Calculated properties

vanadium monoselenide [Cmcm]
functional: PBE
magnetic moment per atom: 0.00 Bohr magnetons per atom

BiTe2 [C2/m]
functional: PBE+D3(BJ)
V/N: 32.8 Å³ per atom

Zr3HfO8 [Amm2], -1% uniaxial strain along [100]
functional: PBE
CBM effective mass: 0.86 m_e

Sn3GeO8 [C2/m]
functional: PBE
calculated band-gap energy: 0.78 eV

As2Se3, sheet, -2.4% uniaxial strain along a shortest lattice vector
functional: HSE06+D3(BJ)
calculated Eg^dir: 1.448 eV

PtNi3Ge4 [Pm], +4.5% biaxial strain in the (001) plane, other dimensions held
functional: vdW-DF-cx
remark: doubtful: it includes the strain energy of another functional's geometry
energy difference ΔE with respect to the unstrained lattice: 74.93 meV per atom

Au7Cu3 [C2], -3% biaxial strain in the (100) plane
functional: PBE
remark: doubtful: the k-mesh, or the interpolation on it, may be too coarse
D(E) averaged from about 0.2 eV below to about 0.2 eV above EF: 0.287 states/eV per atom

hafnium zirconium titanium sulfide (HfZrTi₂S₈) [Amm2]
functional: PBE
V/N: 19.5 Å³ per atom